Computed values

harmonic transition-state theory on rev-vdW-DF2 predicts that the reaction MoH2Cp2* + O* → MoH2(cyclo[CCHCHCHCH])(Cp)* + OH* on Mo(321) (remark: this method missed its lab check on barriers; a much lower path may exist) has a log₁₀(k_1/s⁻¹), forward step, per site with θ = 1 for each adsorbed reactant, T = 200 °C of -10.0, a log₁₀(k_1/s⁻¹), forward step, per site with θ = 1 for each adsorbed reactant, T = 300 °C of -6.0, a log₁₀(k_1/s⁻¹), forward step, per site with θ = 1 for each adsorbed reactant, T = 400 °C of -3.2 and a log10(k_rev/s⁻¹) at 300 °C, per site at unit coverages of -12.2. harmonic transition-state theory on RPBE//rev-vdW-DF2 gives the reaction CH3CH2OH* → CH2CH2OH* + H* on Ru(0001) a decadic logarithm of the forward rate coefficient in s⁻¹ at 200 °C of 4.1, a decadic logarithm of the forward rate coefficient in s⁻¹ at 300 °C of 5.5, a decadic logarithm of the forward rate coefficient in s⁻¹ at 400 °C of 6.4, a log10(k_rev/s⁻¹) at 300 °C, per site at unit coverages of 6.8 and a common logarithm of the reaction probability per molecule striking the surface from the gas at 300 °C of -11.0. harmonic transition-state theory on rev-vdW-DF2 predicts that CC(O)O* → CO2* + C* on Rh(211) (remark: this method missed its lab check on barriers) has a decadic logarithm of the forward rate coefficient in s⁻¹ at 200 °C of 5.0, a decadic logarithm of the forward rate coefficient in s⁻¹ at 300 °C of 6.6, a decadic logarithm of the forward rate coefficient in s⁻¹ at 400 °C of 7.7 and a log10(k_rev/s⁻¹) at 300 °C, per site at unit coverages of 3.1.